DFT results

Compound, Space group, System, Theory, Remark, Result
InAsSe3, Cmc21, "Ce on In's site, in the growth that favours it most", r2SCAN+rVV10 with HSE06 band edges, further charges may be stable, defect formation energy at the valence band maximum (q = +1) 0.65 eV; defect formation energy at the valence band maximum (q = 0) 1.06 eV; defect formation energy at the valence band maximum (q = -1) 2.64 eV
magnesium oxide, #225, Al_Mg–N_O pair, HSE06, -, association energy (positive means attraction) for Al_Mg⁺ + N_O⁺ -> (Al_Mg-N_O)²⁺ -0.32 eV; association energy (positive means attraction) for Al_Mg⁺ + N_O⁰ -> (Al_Mg-N_O)⁺ 0.21 eV; association energy (positive means attraction) for Al_Mg⁺ + N_O⁻ -> (Al_Mg-N_O)⁰ 0.88 eV
copper(I) sulfide, #96, point defect Li_i, HSE06, -, (+/0) donor level above the valence band 1.72 eV; (+/0) donor level below the conduction band 0.02 eV
(100)-oriented LaCuW2O8 surface, #2, O termination above O and LaO, r2SCAN, -, directionally averaged tensile surface stress 0.7 N/m